Computed values

| Crystal | Symmetry | System | Method | Remark | Maximum zone-center phonon frequency (no LO-TO splitting) [cm-1] |
|---|---|---|---|---|---|
| Nb2W3Ta2 | R-3m | - | PBEsol | without LO-TO splitting | 234 |
| SnTi3 | Pm-3m | +1% uniaxial deformation along [111], cell otherwise fixed | r²SCAN | without LO-TO splitting | 250 |
| Sn5Ag | Cmmm | - | HSE06 | doubtful: it relaxed to a cell whose proportions differ from the given one's by over 8%; without LO-TO splitting | 106 |
| Rb2Ca2SbBi | P4mm | in the K2Ca2SbBi lattice | PBEsol | without LO-TO splitting | 201 |
| NiIrBa2O6 | Fm-3m | (001) biaxial strain, ε = +1% | PET-OMat-S (machine-learned potential) | without LO-TO splitting | 690 |
| ZnAgSrGe2 | I-4m2 | - | PBEsol | without LO-TO splitting | 233 |
| Ta2Co | I4/mcm | +2% biaxial strain in the (110) plane | PBEsol | without LO-TO splitting | 311 |
| CsLiCu2Br4 | I222 | -1% uniaxial strain along [100] | r²SCAN | without LO-TO splitting | 308 |
| Zn2Sr3Ca | P4mm | - | PBEsol | without LO-TO splitting | 154 |
| CuBa2 | P-3m1 | - | PET-OMAD-S (machine-learned potential) | without LO-TO splitting | 106 |
| Sb3AlN3As | Pm | - | PET-MAD-S 1.6 (machine-learned potential) | without LO-TO splitting | 719 |
| Al3Pd2La | P6/mmm | - | r²SCAN | without LO-TO splitting | 396 |